DFT results

According to PBEsol on r2SCAN+rVV10 geometries, rock-salt CaO with 8 Ba for Ca in 16 formula units (one quasi-random cell, stress-free, space group P1, pseudocubic axes a ≤ b ≤ c) (remark: not checked against measurements) has a mean Born effective charge of Ba along a of 2.76 e, a mean Born effective charge of Ba along b of 2.77 e, a mean Born effective charge of Ba along c of 2.68 e, a mean Born effective charge of Ca along a of 2.34 e, a mean Born effective charge of Ca along b of 2.34 e and a mean Born effective charge of Ca along c of 2.37 e. At the PBEsol on r2SCAN+rVV10 geometries level, (Sr, Zr) co-substituted perovskite BaTiO$_3$ (6 Sr on Ba sites and 6 Zr on Ti sites per 8 formula units) (Cc (No. 9), one stress-free SQS cell, pseudocubic setting with a ≤ b ≤ c) (remark: not checked against measurements) shows a mean Born effective charge of Ba along a of 2.68 e, a mean Born effective charge of Ba along b of 2.68 e, a mean Born effective charge of Ba along c of 2.72 e, a mean Born effective charge of Sr along a of 2.56 e, a mean Born effective charge of Sr along b of 2.56 e and a mean Born effective charge of Sr along c of 2.53 e. According to PBEsol on r2SCAN+rVV10 geometries, perovskite BaZrO3 with 1 Ce for Zr in 8 formula units (stress-free, space group R-3, pseudocubic axes a ≤ b ≤ c) (remark: not checked against measurements) has a mean Born effective charge of Ba along a of 2.73 e, a mean Born effective charge of Ba along b of 2.73 e, a mean Born effective charge of Ba along c of 2.73 e, a mean Born effective charge of Zr along a of 6.11 e, a mean Born effective charge of Zr along b of 6.11 e and a mean Born effective charge of Zr along c of 6.11 e. At the PBEsol on r2SCAN+rVV10 geometries level, perovskite BaZrO$_3$ with 2 substitutional Ga_Zr and 1 V_O in 8 formula units (lowest-energy configuration found, zero stress, Amm2, pseudocubic axes a ≤ b ≤ c) (remark: not checked against measurements; its symmetry isn't settled) shows a mean Born effective charge of Ba along a of 2.68 e, a mean Born effective charge of Ba along b of 2.68 e, a mean Born effective charge of Ba along c of 2.85 e, a mean Born effective charge of Zr along a of 5.96 e, a mean Born effective charge of Zr along b of 5.96 e and a mean Born effective charge of Zr along c of 6.03 e. According to PBEsol on r2SCAN+rVV10 geometries, perovskite BaZrO3 with 1 Zr vacancy and 2 O vacancies in 8 formula units (lowest arrangement found, stress-free, space group Pm, pseudocubic axes a ≤ b ≤ c) (remark: not checked against measurements) has a mean Born effective charge of Ba along a of 2.77 e, a mean Born effective charge of Ba along b of 2.77 e, a mean Born effective charge of Ba along c of 2.60 e, a mean Born effective charge of Zr along a of 5.38 e, a mean Born effective charge of Zr along b of 5.40 e and a mean Born effective charge of Zr along c of 5.61 e.